{"compound": "indium gallium zinc oxide", "space_group": "R3m", "system": "Na dopant on an In site, ordered model, q = -2, n_def = 1×10²⁰ cm⁻³, without phonon-carrier scattering", "method": "r2SCAN + T-matrix and Boltzmann transport", "remark": "this method missed its lab check on dopants that give free carriers; the defect's scattering is probably a little low; the change in the bonds probably reaches beyond the atoms calculated; the real, disordered material conducts heat much less well", "mean defect-induced phonon scattering rate at 0.5 THz [ns⁻¹]": 0.042, "mean defect-induced phonon scattering rate at 1 THz [ns⁻¹]": 0.58, "mean defect-induced phonon scattering rate at 1.5 THz [ns⁻¹]": 2.4, "mean defect-induced phonon scattering rate at 2 THz [ns⁻¹]": 5.8, "mean defect-induced phonon scattering rate at 3 THz [ns⁻¹]": 53, "mean defect-induced phonon scattering rate at 4 THz [ns⁻¹]": 58}